DFT results

crystal & system & functional & remark & result \\
\hline
bare NiAl (110) substrate & surface Al atom (bonded to 6 Ni and 3 Al, and to O of the adsorbate; 0.2 Å above the adsorbate-free surface's top heavy atom) beside intact adsorbed Ti(OMe)4, at a coverage of 1.08/nm² & PBEsol ΔSCF on r2SCAN+rVV10 geometries & its lab check passed, but had no case like this; its calibration, in a metal, may not carry over & core-level Al 2p3/2 binding energy (from the Fermi level, calibrated to one measured line) 72.78 eV \\
bare, unpassivated (0001) surface of the α polymorph of Al$_{2}$O$_{3}$ & surface Al atom (bonded to 3 O, and to C and Al of the adsorbate; 0.4 Å above the adsorbate-free surface's top heavy atom) beside intact adsorbed AlEt3, at a coverage of 0.73/nm² & HSE06 ΔSCF on r2SCAN+rVV10 geometries & its lab check passed, but had no case like this; its calibration, in a metal, may not carry over; at best metastable, as a reacted form is lower & core-level Al 2p3/2 binding energy (from the vacuum level of the adsorbate-free surface, calibrated to one measured line) 78.01 eV \\
F-covered AlN(0001) (3 F per 4 topmost Al) & surface Al atom (bonded to 3 N and 2 F; 1.7 Å below the adsorbate-free surface's top heavy atom) beside reacted SiCl4 (split into Cl3Si (on F) and Cl (on Al)), at a coverage of 1.00/nm² & HSE06 ΔSCF on r2SCAN+rVV10 geometries & its lab check passed, but had no case like this; the slab has an unscreened polarization field; the slab's own field lowers the top's lines by roughly 0.55 eV against the substrate's; its calibration, in a metal, may not carry over; other products may be lower & core-level Al 2p3/2 binding energy (from the vacuum level of the adsorbate-free surface, calibrated to one measured line) 80.99 eV \\
adsorbate-free Al (111) facet & surface Al atom (bonded to 6 Al, and to F of the adsorbate; 0.4 Å above the adsorbate-free surface's top heavy atom) beside adsorbed atomic F, at a coverage of 0.91/nm² & r2SCAN ΔSCF on r2SCAN+rVV10 geometries & its lab check passed, but had no case like this & core-level Al 2p3/2 binding energy (from the Fermi level, calibrated to one measured line) 72.94 eV; core-level Al 2p3/2 binding-energy shift (relative to the substrate's own line) 0.29 eV; initial-state part of the Al 2p3/2 shift (relative to the substrate's own line) 0.02 eV; final-state (screening) part of the Al 2p3/2 shift (relative to the substrate's own line) 0.27 eV \\
hydroxylated MgO(111), with 13.1 bridging OH per nm² & Al atom (bonded to 3 Cl, and to 3 O of the surface) of intact adsorbed AlCl3, coverage 1.09 per nm² & PBEsol ΔSCF on r2SCAN+rVV10 geometries & its lab check passed, but had no case like this; its calibration, in a metal, may not carry over & core-level Al 2p3/2 binding energy (from the vacuum level of the adsorbate-free surface, calibrated to one measured line) 77.00 eV \\
bare RuAl (110) substrate & surface Al atom (bonded to 6 Ru and 3 Al, and to Cl of the adsorbate; level with the adsorbate-free surface's top heavy atom) beside reacted SiMe3Cl (split into C2H6Si (on Ru), CH3 (on Ru) and Cl (on Al and Ru)), at a coverage of 1.00/nm² & PBEsol ΔSCF on r2SCAN+rVV10 geometries & its lab check passed, but had no case like this; its calibration, in a metal, may not carry over; other products may be lower & core-level Al 2p3/2 binding energy (from the Fermi level, calibrated to one measured line) 72.28 eV \\
amorphous SiO2 with 4.1 OH per nm² & Al atom (bonded to 2 C and Cl, and to O of the surface) of intact adsorbed AlMe2Cl, coverage 0.69 per nm² & HSE06 ΔSCF on r2SCAN+rVV10 geometries & its lab check passed, but had no case like this; one small patch, and a learned potential made the glass; the surface is metastable, as it has a lower form; its calibration, in a metal, may not carry over & core-level Al 2p3/2 binding energy (from the vacuum level of the adsorbate-free surface, calibrated to one measured line) 78.81 eV \\
gaseous methylaluminium (AlMe) & Al atom (bonded to C), isolated molecule & RPBE ΔSCF on r2SCAN+rVV10 geometries & its lab check passed, but lacked some of these elements; its calibration, in a metal, may not carry over & core-level Al 2p3/2 binding energy (from the vacuum level, calibrated to one measured line) 80.80 eV \\